First-principles data

formula & system & theory & remark & principal ¹⁷O hyperfine value (smallest in size) [MHz] & principal ¹⁷O hyperfine value (middle in size) [MHz] & principal ¹⁷O hyperfine value (largest in size) [MHz] & core-polarization part of the isotropic ¹⁷O hyperfine coupling [MHz] \\
\hline
ferroelectric orthorhombic hafnia & C incorporated on the O sublattice complexed with Sc incorporated on the Hf sublattice (C$_\text{O}$–Sc$_\text{Hf}$), charge 0, spin 1/2, on the O site with 3 Hf at a mean 2.10 Å, about C1 symmetry, nucleus: O with 2 Hf at 2.00 to 2.05 Å and 1 Sc at 2.31 Å, 2.86 Å from the atom with the most spin & HSE & this charge is never the stable one; the electron may be partly the host's own & -4.64 & -4.78 & -16.2 & 2.91 \\